FeAgCl5 (P-1, triclinic) | r²SCAN+rVV10 | largest atom-resolved magnetic moment: 3.69 Bohr magnetons | magnetization: 0.00 T | E(lowest non-FM order) − E(FM): -14 meV per magnetic atom
MnYSi (I4/mmm, tetragonal) | r²SCAN | ρ: 4.89 g cm⁻³ | cohesion energy: 4.63 eV atom⁻¹ | N(EF): 0.615 per eV per atom
TlPF6Ar2 (Fm-3m, cubic) | r²SCAN | mean atomic volume: 18.6 Å^3/atom
BeCo2S4 (Fd-3m) | GGA-PBE | mean atomic volume: 14.5 Å^3/atom
Fe4Rh (R-3m) | r²SCAN | mean atomic volume: 12.4 Å^3/atom
ZnMn2Se4 (Fd-3m), transition: Curie | PBE linear response | Curie-Weiss temperature from linear response: 302 K | magnon bandwidth from linear-response theory: 51 meV [observed: Curie-Weiss temperature -560 K (spinel)]
SnAlNaO4 (P-6, hexagonal) | the RPA on the volume (on PBEsol's orbitals) | V0 (RPA): 10.59 Å^3/atom
Cs3MnS4 (P-6) | r²SCAN+rVV10 | ΔHf: -1.12 eV atom⁻¹